Simulation summary

r2SCAN+rVV10 run on lone W adatom on two epitaxial Pd monolayers strained to the in-plane lattice of the underlying Mo(110) (remark: this method missed its lab check on metal adatoms; a lower site may have been missed; the adatom is metastable, as it's lower once it enters or rearranges the surface; the adatom is partly embedded, or the surface buckles under it; the added element's arrangement is assumed) finished: energy of adsorption from the free atom (negative for stable adsorption) = -5.938 eV